Calculated properties

| crystal | space group | theory | remark | result |
|---|---|---|---|---|
| Mo2InC | R3m | PBEsol | - | product of resistivity and electron mean free path, averaged over directions 10.81 10⁻¹⁶ Ω m²; ρ_0λ within the basal plane 8.800 10⁻¹⁶ Ω m²; ρλ along the c-axis 19.91 10⁻¹⁶ Ω m²; Voigt-Reuss-Hill Poisson ratio ν_VRH 0.274; polycrystalline P-wave velocity 5.901 km s⁻¹; transverse sound velocity v_t of the polycrystalline aggregate 3.291 km s⁻¹ |
| Hg3BeSeTe3 | #25 | r2SCAN-L | doubtful: the gap is so narrow that the bands may be crossed or inverted | calculated band gap E_g 0.02 eV |